Computed values

Task: estimate the DFT (r2SCAN) result for ordered Cr₂In₀.₅Ga₀.₅C (space group P6̄m2, No. 187).
Answer: largest atomic magnetic moment 2.03 μ_B, saturation magnetisation μ_0M_s 0.05 T, magnitude of the spin polarization at the Fermi level 33 % and energy advantage of parallel spin alignment over the best alternative arrangement -116 meV per magnetic atom